- CrTi2HfC4 (Cm): MS-B86bl (remark: doubtful: it includes the strain energy of another functional's geometry) enthalpy of formation -0.6 eV/atom
- ordered Zn0.5Cd0.5S0.5Se0.25Te0.25 (P-4), 2 + 2 superlattice: Stillinger-Weber (force field) bulk modulus K 66 GPa
- Sc3CuPt (P2/m), 1 + 1 superlattice: DFT-r2SCAN mass density 6.522 g/cm³, average nearest-neighbor distance ⟨d_NN⟩ 2.759 angstrom, unit-cell edge length a 5.602 angstrom, cell parameter along the b axis 4.529 angstrom, cell length c 7.897 angstrom, ∠(a, c) of the conventional cell 90.04 °
- LaRh2Si2O (I4/mmm): SevenNet-l3i5 (machine-learned potential) enthalpy of formation -1.3 eV/atom
- Rh4CuAl3 (Pmmm): mTASK D(E) averaged from about 0.4 eV below to about 0.4 eV above E_F 0.355 states/eV per atom
- Fe2PtPdSi2 (P4mm): MS0 D(E) averaged from about 0.4 eV below to about 0.4 eV above E_F 0.370 states/eV per atom, near-E_F spin polarization -36.89 %, highest spin magnetic moment among all atomic sites 2.020 μ_B
- BaSrCoGe (Pm), 1 + 1 superlattice: optB88-vdW D(E) averaged from about 0.4 eV below to about 0.4 eV above E_F 1.104 states/eV per atom
- K4ZnCdPbSn (Cm): DFT-HSE06 enthalpy of formation -0.2 eV/atom
- Ir4SiGe (P21/c), 2 + 2 superlattice: PET-OMat-S (machine-learned potential) bulk modulus K 255 GPa
- ordered ZnSi0.5Ge0.5PSb (P1), 1 + 1 superlattice: MACE-MPA-0 (machine-learned potential) enthalpy of formation -0.1 eV/atom
- ZnGa2Se2S2 (Cmm2), 1 + 1 superlattice: DFT-r2SCAN (remark: doubtful) reciprocal of the direction-averaged inverse hole effective mass 0.626 m0
- CaRu2SiGe (I4mm): DFT-HSE06 (remark: doubtful: it includes the strain energy of another functional's geometry) enthalpy of formation -0.7 eV/atom
- CdHgAs2P2 (C2), 1 + 1 superlattice: DFT-PBEsol D(E) averaged from about 0.4 eV below to about 0.4 eV above E_F 0.080 states/eV per atom
- NaCaSb (F-43m): DFT (LDA) electron effective mass 0.58 m0
- ordered InSb0.5As0.5 (P4/mmm), 1 + 1 superlattice: MACE-MPA-0 (machine-learned potential) G_H 21.76 GPa, Young's modulus (Voigt–Reuss–Hill average) 57.24 GPa, Voigt-Reuss-Hill Poisson ratio ν_VRH 0.315, polycrystalline longitudinal sound velocity 3.451 km/s, transverse sound velocity v_t of the polycrystalline aggregate 1.793 km/s, Θ_D (elastic) 201.3 K
- Sc4AuCu2Cd (R-3m): DFT-r2SCAN D(E) averaged from about 0.4 eV below to about 0.4 eV above E_F 0.729 states/eV per atom
- CsBaSb (P63/mmc): DFT-PBEsol atomic volume 40 A^3/atom
- ordered Cd0.5Hg0.5Se (P4/mmm), 3 + 3 superlattice: DFT-HSE06 calculated band gap 0.0 eV
- HfScGa4 (Pmma), 2 + 2 superlattice: DFT-r2SCAN mass density 8.080 g/cm³, average distance between Sc and its 14 nearest neighbours 3.015 angstrom, average distance between Hf and its 14 nearest neighbours 3.004 angstrom
- BaSrCuO3 (Pmmm), 1 + 1 superlattice: DFT-HSE06 enthalpy of formation -2.0 eV/atom
- strontium superoxide (P2/m): DFT-r2SCAN calculated band gap 0.0 eV
- SrCaMgH6 (P3m1), 1 + 1 superlattice: LMBJ reciprocal of the direction-averaged inverse hole effective mass 0.681 m0
- ScNbC2 (P63/mmc): optPBE-vdW (remark: doubtful: it includes the strain energy of another functional's geometry) enthalpy of formation -0.7 eV/atom
- MnSeTe, sheet, two layers, parallel, Se over Te: rVV10 (remark: doubtful) vacuum work function 4.6 eV
- Rb2MnBr2Cl2 (Cmm2), 2 + 2 superlattice: DD-r²SCANH (remark: not the ground state) highest spin magnetic moment among all atomic sites 4.643 μ_B
- IrPtAl2 (Fm-3m), 1 + 1 superlattice: SCAN atomic volume 14 A^3/atom
- Ta2Mo2CoIrRh2 (Pmmm), 2 + 2 superlattice: DFT-r2SCAN D(E) averaged from about 0.4 eV below to about 0.4 eV above E_F 0.792 states/eV per atom
- ordered NbSe0.5S0.5 (Pmm2), 1 + 1 superlattice: DFT-r2SCAN mass density 7.334 g/cm³, average nearest-neighbor distance ⟨d_NN⟩ 2.538 angstrom, unit-cell edge length a 3.361 angstrom, cell parameter along the b axis 3.395 angstrom, cell length c 5.889 angstrom, average distance between S and its 6 nearest neighbours 2.507 angstrom
- Sc3Zr (P21/m): TM (remark: doubtful: the average over energy may be far from the value at the Fermi level itself, and can even change the other way) D(E) averaged from about 0.4 eV below to about 0.4 eV above E_F 1.517 states/eV per atom
- Zr2PdPtCu2In2 (Pmmm), 2 + 2 superlattice: MACE-MPA-0 (machine-learned potential) atomic volume 18 A^3/atom
- LaAg2Al2 (I4/mmm): LAK calculated band gap 0.0 eV
- Ti3Ge (Pm-3n): DFT-r2SCAN unit-cell edge length a 5.037 angstrom, mass density 5.619 g/cm³, average nearest-neighbor distance ⟨d_NN⟩ 2.593 angstrom, average distance between Ti and its 14 nearest neighbours 2.927 angstrom